Simulation summary

crystal  symmetry  method  formation energy per atom [eV/atom]  lab value
Ni2ZrGe  P63/mmc  r²SCAN  -0.64  -
alpha-dicobalt silicide  -  r²SCAN  -0.32  formation enthalpy = -115 kJ/mol (298 K)
tetragonal N5 Ti8  P-4m2  r²SCAN  -1.58  -
monoclinic ordered In$_{0.75}$Al$_{0.25}$N  Cm  r²SCAN  -0.41  -
tetragonal Ge1 Nb1 Zr1  I4/mmm  r²SCAN  -0.78  -
cubic Ba1 O3 Ta1  Pm-3m  r²SCAN  -3.14  -
orthorhombic Fe2 Mn1 Sn3  Cmmm  r²SCAN  0.02  -
monoclinic As1 In3 P2  Cc  r2SCAN+rVV10  -0.35  -